Calculated properties

BEEF-vdW gives TiV7O16 [P1] a net moment of 0.3 μB per atom. LDA predicts that 6R-TaSe2 has a density of states within about 0.4 eV of the Fermi level of 0.554 states/eV per atom. PBEsol+DMFT gives MnPt3 [P63/mmc] a largest lasting moment of a d shell in the paramagnet of 3.950 μB and a largest instantaneous moment of a d shell of 4.055 μB. PBEsol predicts that the (11-20) face of RbGeO6I [P312] (7.6 Å film) has an ionization potential of 6.5 eV. HSE06 predicts that the (010) face of Rb2Se5 [C2/m] (17.0 Å film) has a computed smallest direct gap of 1.579 eV. optB88-vdW predicts that a (110) film of PtAl (about 9 Å thick) has a work function of 4.9 eV. PBEsol predicts that arsenic incorporated on the iridium sublattice (As_Ir) in L10 VIr (1 in 16) has a density of states within about 0.4 eV of the Fermi level of 0.976 states/eV per atom. r2SCAN gives neutral tantalum on the tungsten site (Ta_W) (next to 3 Mo, 4 Ta and 1 W) in Ta3W4Mo2 [P-3m1] (36-atom cell) a density of states within about 0.4 eV of the Fermi level of 0.529 states/eV per atom.